Calculated properties

Crystal, System, Method, Remark, Ground-state C partial charge from intrinsic atomic orbitals [e]
SiO₂/4H-SiC(112̄0) interface, C atom (bonded to 1 H at 1.09 Å and 3 Si at 1.79 to 1.84 Å; bonded to the added H; 1.0 Å into the 4H-SiC from the interface) at N on C's site with added H (charge 0; 2.1 Å into the 4H-SiC from the interface) in a stack, HSE, one small model of the interface, -1.11